Simulation summary

TiN(111), with a full layer of O in the places of the next N, and H on one O in three, carrying the product of O-H* + MoCp2H2 → O-MoH(C5H5)2* + H2, H2 adsorbed, 0.93 nm² cell
functional: RPBE//r²SCAN+rVV10
remark: not checked against measurements; the precursor's own reaction is doubtful; the reference surface relaxed to a lower form
molecular E_ads, negative for exothermic adsorption: 0.06 eV

methylated amorphous SiO2 (a model of SiOCH), with 2.8 Si-CH3 and 1.4 OH per nm², carrying the product of O-H* + Ru(acac)2(CO)2 → O-Ru(acac)(CO)2* + Hacac, H2 adsorbed, 1.45 nm² cell
functional: r²SCAN+rVV10
remark: not checked against measurements; one patch of a glass that a learned potential made; the slab may have a lower form
molecular E_ads, negative for exothermic adsorption: -0.54 eV